{"compound": "4H-SiC", "system": "germanium replacing carbon (Ge_C), 4H polytype, hexagonal carbon site, q = +2, 2 unpaired spins", "method": "PBEsol (partly with r²SCAN force constants) + T-matrix", "remark": "not checked against measurements; the defect's scattering is probably a little low; a weak resonance can come from the cell's size; leaves out scattering by the defect's spin or reorientation; rough, as its electronic state depends on the k-points; the force constants are rough; sensitive to a small gap between the defect's levels", "resonance frequency for phonon scattering [THz]": 2.9}
{"compound": "diamond-cubic Ge", "space_group": "Fd-3m", "system": "interstitial Au, charge +1", "method": "HSE06 (partly with r²SCAN force constants) + T-matrix", "remark": "not checked against measurements; rough, as an atom is too loosely held to be harmonic", "resonance frequency for phonon scattering [THz]": 0.84}
{"compound": "Si", "system": "chromium interstitial (Cr_i), defect charge +1, spin magnetic moment 5 μB", "method": "r²SCAN + T-matrix", "remark": "not checked against measurements; leaves out scattering by the defect's spin or reorientation", "resonance frequency for phonon scattering [THz]": 3.2}
{"compound": "cubic diamond (C)", "system": "substitutional silver dopant (Ag_C), neutral defect with 3 unpaired electrons", "method": "HSE06 (partly with r²SCAN force constants) + T-matrix", "remark": "not checked against measurements; leaves out scattering by the defect's spin or reorientation; from a small supercell, whose images affect the defect strongly", "resonance frequency for phonon scattering [THz]": 5.3}